Computed values

skutterudite Fe4EuP12 | r2SCAN | phonon free energy at 50 K 56 meV per atom | phonon free energy at 100 K 55 meV per atom | phonon free energy at 200 K 47 meV per atom | phonon free energy at 298 K 32 meV per atom | phonon free energy at 600 K -56 meV per atom | phonon free energy at 1000 K -229 meV per atom
NaZn(CO3)(OH) (Pc) | r2SCAN | phonon free energy at 50 K 116 meV per atom | phonon free energy at 100 K 114 meV per atom | phonon free energy at 200 K 105 meV per atom | phonon free energy at 298 K 89 meV per atom | phonon free energy at 600 K 10 meV per atom | phonon free energy at 1000 K -143 meV per atom
GaInN2 (Pmc2_1, no. 26) | r2SCAN | phonon free energy at 50 K 69 meV per atom | phonon free energy at 100 K 68 meV per atom | phonon free energy at 200 K 58 meV per atom | phonon free energy at 298 K 42 meV per atom | phonon free energy at 600 K -43 meV per atom | phonon free energy at 1000 K -211 meV per atom
ScSb3S6 (P2_1/m, no. 11) | r2SCAN+rVV10 | phonon free energy at 50 K 34 meV per atom | phonon free energy at 100 K 29 meV per atom | phonon free energy at 200 K 10 meV per atom | phonon free energy at 298 K -19 meV per atom | phonon free energy at 600 K -152 meV per atom | phonon free energy at 1000 K -387 meV per atom
MgBeSe2 (Cm) | r2SCAN | phonon free energy at 50 K 45 meV per atom | phonon free energy at 100 K 43 meV per atom | phonon free energy at 200 K 28 meV per atom | phonon free energy at 298 K 4 meV per atom | phonon free energy at 600 K -109 meV per atom | phonon free energy at 1000 K -316 meV per atom
RbWO8P2 (P2_1/c, no. 14) | r2SCAN+U | phonon free energy at 50 K 87 meV per atom | phonon free energy at 100 K 85 meV per atom | phonon free energy at 200 K 74 meV per atom | phonon free energy at 298 K 57 meV per atom | phonon free energy at 600 K -28 meV per atom | phonon free energy at 1000 K -192 meV per atom
Rb2Cu(H2P2O7)2·2H2O (P-1, no. 2) | r2SCAN | phonon free energy at 50 K 142 meV per atom | phonon free energy at 100 K 139 meV per atom | phonon free energy at 200 K 130 meV per atom | phonon free energy at 298 K 116 meV per atom | phonon free energy at 600 K 43 meV per atom | phonon free energy at 1000 K -98 meV per atom
TbSF (P4/nmm, no. 129) | r2SCAN | phonon free energy at 50 K 41 meV per atom | phonon free energy at 100 K 38 meV per atom | phonon free energy at 200 K 24 meV per atom | phonon free energy at 298 K 1 meV per atom | phonon free energy at 600 K -114 meV per atom | phonon free energy at 1000 K -324 meV per atom